RPBE run on an O dangling bond (backed by one Si) near the interface of SiO2 on Si0.75Ge0.25(001) strained to Si, 5.3 Å into the amorphous SiO2 from interface 1, total charge 0, reaction: O-H + H′2 → O-H′ + HH′ (remark: one path at one site in one model; the same calculation in HSE06 missed its lab check) finished: relative energy of the transition structure (zero: neutral passivated defect alone + gaseous H2) = 2.99 eV
r2SCAN+rVV10 run on N-Si2Ga dangling bond near the polar GaN/Si3N4 interfaces, 1.3 Å into the amorphous Si3N4 from interface 1, the Ga face, (0001), of GaN against Si3N4, total charge 0, reaction: N-H + H′2 → N-H′ + HH′ (remark: one path at one site in one model; an end point may not be fully relaxed; more than one step, with one saddle converged; not checked against measurements) finished: relative energy of the transition structure (zero: neutral passivated defect alone + gaseous H2) = 2.25 eV